First-principles data

solid Si3O2Cl8 (SMILES Cl[Si](Cl)(Cl)O[Si](Cl)(Cl)O[Si](Cl)(Cl)Cl) (molecular crystal, orthorhombic, sp. gr. Pnma, 4 f.u. per unit cell) was studied in rev-vdW-DF2, where its mean r(Si–Cl) equals 2.032 angstrom, its mean r(Si–O) equals 1.625 angstrom, its closest intermolecular Cl···Cl contact equals 3.45 angstrom, its minimum intermolecular Cl–Si distance equals 3.84 angstrom and its minimum intermolecular Cl–O distance equals 3.41 angstrom.
Within PBE0-D3(BJ), gaseous [Sr(NMe2)2]2 is found to have a total dipole moment of 9.49 D, a HOMO energy, E_HOMO of -4.01 eV, a calculated ΔE_HOMO-LUMO of 2.65 eV, a zero point energy of 836.8 kJ/mol, a standard molar entropy S°_m(298 K) of 699 J/(mol K) and a harmonic wavenumber of the strongest infrared band of 2867 cm^-1.
IrH(PF₃)₄* dissociation to Ir(PF₃)₄* + H* on the IrAl(110) surface exposing both Al and Ir was studied in harmonic transition-state theory on RPBE//rev-vdW-DF2 (remark: no saddle, as the path falls straight to the products; further bonds break past the saddle; the reactant is unbound in this method, so this means little), where its log10 of the forward rate coefficient in s⁻¹ at 200 °C equals 4.1, its log10 of the forward rate coefficient in s⁻¹ at 300 °C equals 5.5 and its log10 of the forward rate coefficient in s⁻¹ at 400 °C equals 6.6.
Within r2SCAN+rVV10, the reaction MoCl5 → MoCl4* + Cl* at a full inhibitor layer of pivalic acid (bound by tBuCOOH → C5H9O2* + ½ H2; 3.9 per nm²) on bare TiN(100) slab (slab cell with a surface area of 1.78 nm²) (remark: an unconfirmed saddle; the reference layer relaxed to a lower form) is found to have a q_Bader of the reacting Ti atom at the transition state of 1.90 e, a q_Bader of the reacting Mo atom at the transition state of 1.84 e and a q_Bader of the reacting Cl atom at the transition state of -0.74 e.
the reaction Ir(MeCp)(chd)(g) + 63/2 O3(g) → Ir(s) + 12 CO2(g) + 63/2 O2(g) + 15/2 H2O(g) (chd: 1,3-cyclohexadiene) was studied in optB88-vdW//rev-vdW-DF2 (remark: this method missed its lab check, putting depositions too far uphill), where its reaction energy (electronic) equals -109.21 eV, its free energy of reaction, ΔG_r, at 200 °C and a partial pressure of 1 bar for each gas equals -121.53 eV, its free energy of reaction, ΔG_r, at 300 °C and a partial pressure of 1 bar for each gas equals -124.22 eV and its free energy of reaction, ΔG_r, at 400 °C and a partial pressure of 1 bar for each gas equals -126.84 eV.
An oxygen dopant on a nitrogen site in w-aluminium nitride (charge state -1, O relaxed off-center) was studied in DFT-HSE06, where its interatomic distance between O and the closest of the aluminum atoms neighboring it or its unrelaxed position equals 1.75 angstrom, its O–Al stretching force constant for the nearest Al among the neighbors of O and of its initial site equals 15.3 eV/Å², its interatomic distance from O to each of its 2nd to 3rd nearest Al among the neighbours of O and of its original site equals 1.83 angstrom, its longitudinal force constant between O and each of the 2nd to 3rd nearest Al atoms neighboring it or its starting site equals 8.9 eV/Å², its interatomic distance between O and the 4th nearest of the aluminum atoms neighboring it or its starting position equals 2.80 angstrom and its O–Al bond-stretching force constant (4th closest Al atom among the neighbours of O and of its original site) equals 0.5 eV/Å².
Within HSE06 ΔSCF on r2SCAN geometries, a germanium dopant on a silicon site paired with a carbon dopant on an oxygen site in alpha-quartz silicon(IV) oxide (charge -2, atom: Si with 3 O at 1.63 to 1.65 Å and 1 C at 1.79 Å, part of the defect) (remark: such values missed their lab check; the frozen core may make Si's shifts 10 to 20% too large) is found to have a Si 2p core-level shift relative to the perfect crystal of -2.90 eV.
Within ωB97M-V/SMD//B3LYP-D4, the aqueous cleavage of the Ge-O bond of Ge(OH)3-OGe(OH)3 (a cluster model of GeO2) by H2PO4⁻ (3 further explicit waters, etchant at 1 mol/L, associative path) (remark: this method missed its lab check) is found to have a reactant complex (RC) electronic energy relative to infinitely separated reactants of -88.5 kJ/mol, a ΔE‡_el (separated reactants → TS1, Ge-O bond formation) of -74.2 kJ/mol, a relative electronic energy of the first intermediate (adduct, separated reactants = 0) of -93.8 kJ/mol, an electronic energy ΔE of the second TS (transfer of H) measured from the separated reactants of -51.3 kJ/mol, an E_elec rel. to isolated reactants (2nd intermediate, adduct) of -62.2 kJ/mol and an electronic energy of the third saddle point (Ge-O breaking) relative to the separated-reactant limit of -59.8 kJ/mol.